Calculated properties

## the reactant complex of the gas-phase abstraction WF6 + SiH3 → WF5 + SiH3F, doublet
PBE0-D3(BJ)//ωB97X-D3(BJ) results
remark: not checked against measurements; strong spin-orbit coupling is left out
H(298 K) − ΣH(free reactants, 298 K): -1.3 kJ/mol

## monoclinic HfO2 (P21/c), interstitial O, in its lowest form at each charge
DD-r²SCAN results
remark: not checked against measurements
transition level ε(1+/0) measured from the VBM: 1.29 eV
d(ET − EV)/dp, +1/0 level: -27 meV/GPa
shift per unit pressure of the (+1/0) trap depth measured from the conduction band edge, EC − ET: 35 meV/GPa

## otherwise unpassivated GaN(112̄0) surface, reaction NH3(g) + CH3* → NH2* + CH4(g) (exchange with a surface group; the molecule's H atom bonds to the surface group's C atom, and the rest of the molecule stays on the surface) at a surface Ga atom, neighbouring N capped by H, 1.14 nm² simulation cell
r²SCAN+rVV10 results
remark: not checked against measurements
binding energy before reaction (negative if bound): -1.82 eV
reaction energy ΔE, separated reactants → separated products: 0.19 eV

## gas-phase dissociation SiH(NHMe) → Si(NHMe) + H
ωB97M-V//ωB97X-D3(BJ) results
remark: not checked against measurements
bond dissociation energy (BDE) at 0 K: 3.26 eV

## amorphous InGaZnO₄, O atom (bonded to 1 In, 1 Ga and 2 Zn; 3.23 Å from the defect) at interstitial H (charge +1; as a hydroxyl; nearest metals Ga at 2.4 Å, Ga at 2.6 Å, In at 2.7 Å, In at 2.8 Å and In at 2.8 Å)
r²SCAN results
remark: not checked against measurements; a learned potential made the glass; without the cell's charged background, about 0.2 eV higher per unit of positive charge; with the core hole its sign may differ
initial-state O 1s core-level binding energy shift relative to the O average in the defect-free film: -0.07 eV
initial-state O 1s core-level binding energy shift relative to the same atom in the defect-free structure: 0.11 eV

## self-trapped holes (peroxide, charge state +2) in amorphous In-Zn-O (In:Zn = 5:1), charge +2, as a peroxide ion, with O bonded to Zn at 1.98 Å, In at 2.16 Å, and O bonded to In at 2.16 Å, In at 2.34 Å
r²SCAN results
remark: a learned potential made the glass
d(O–O): 1.476 Å
maximum harmonic wavenumber ν̃_max of the defect atoms, host held fixed: 867 cm-1
mean Bader charge on those oxygen atoms: -0.69 e

## Si (silicon), W at an interstitial site, neutral charge state
r²SCAN results
W self-force constant (same in all directions): 17.3 eV/Å²

## the aqueous equilibrium [Pt(H2O)4]²⁺ + C3H3N2⁻ ⇌ [Pt(C3H4N2)(OH)(H2O)2]⁺ + H2O, ligand, in any protonation state: pyrazole
LC-ωPBE-D3(BJ)/SMD//B3LYP-D4 with no outer waters results
remark: the same calculation in ωB97M-V/SMD missed its lab check; the method's mean absolute error on like measurements is 8.8 log units
log10 of the stability constant at 25 °C: 35.9

## bixbyite In2O3 (Ia-3), Al on In's site next to N on O's site, in its lowest form at each charge
r²SCAN results
remark: not checked against measurements
transition level ε(2+/1+) measured from the VBM: 1.08 eV
d(ET − EV)/dp, +2/+1 level: -43 meV/GPa
shift per unit pressure of the (+2/+1) trap depth measured from the conduction band edge, EC − ET: 76 meV/GPa

## TiPdSi (Pnma, #62), relaxed using the r2SCAN functional, b the shortest axis and c the longest
GGA-PBEsol results
vF (Fermi-surface average): 2.26 ×10⁵ m/s

## cyclo[CH2CH2CH2CH2CH2CH2] adsorbed on Al-terminated γ-TiAl(110)
detailed balance with unit sticking on optB88-vdW//rev-vdW-DF2 results
remark: the same calculation in rev-vdW-DF2 missed its lab check on binding energies
lg(k_des/s⁻¹) at T = 200 °C: 10.4
lg(k_des/s⁻¹) at T = 300 °C: 11.1
lg(k_des/s⁻¹) at T = 400 °C: 11.6

## cyclo[CH(SiH3)CHCHCHCH] adsorbed on Sc/Si-terminated ScSi(010) (axes c < a < b)
r²SCAN+rVV10//rev-vdW-DF2 results
remark: the same calculation in rev-vdW-DF2 missed its lab check on binding energies; the program warned about an electronic state
harmonic Gibbs free energy of adsorption at 10 Pa and 200 °C: -0.96 eV
harmonic Gibbs free energy of adsorption at 10 Pa and 300 °C: -0.68 eV
harmonic Gibbs free energy of adsorption at 10 Pa and 400 °C: -0.39 eV